Computed values

Formula, Symmetry, System, observed, Theory, Remark, Result
Ba2CaOP2Sr, Cmcm, -, -, r2SCAN meta-GGA, -, effective mass of electrons 0.27 m₀
Mg2RuCu, P4/mmm, +2% biaxial strain in the (110) plane, -, r2SCAN meta-GGA, -, calculated bandgap energy 0.00 eV
C3Si2, C2/m, uniaxial strain ∥ [100]: -1%, -, r2SCAN meta-GGA, -, average volume per atom 9.9 Å³/atom
HgMoZr2, P4/mmm, -, -, GGA-PBEsol, -, average volume per atom 19.5 Å³/atom
C6H10Cl4N4Pt, P-1, at p = 0.5 GPa, -, HISS, doubtful, effective mass of electrons 2.35 m₀
C8H22N2O20, P-1, at p = 3 GPa, -, HSE06+D3(BJ), doubtful, effective mass of electrons 6.26 m₀
Cs2Li4O6Re, P-3m1, -, -, r2SCAN meta-GGA, doubtful: two programs disagree under PBEsol, maximum spin magnetic moment on a single atom 0.441 Bohr magnetons
D03 Fe3Si, -, -, "ordered moment 2.3 μB (DO3, for Fe, B site, neutron diffraction)", LDA (VWN), -, DOS near EF (about ±0.2 eV) 1.084 states/eV per atom; mean Fermi speed 1.707 10⁵ m/s; spin polarization near the Fermi level 30.69 %; maximum spin magnetic moment on a single atom 2.403 Bohr magnetons